Ti5Al2C3 MAX phase by LDA → density of states N(E) averaged over approximately EF ± 0.4 eV 0.369 states/eV per atom